Calculated properties

crystal	space group	method	theoretical band gap [eV]
Fe10Si	C2/m	HSE12	0.00
Cd₂Hg₄Se₅S	#1	SOGGA11	0.55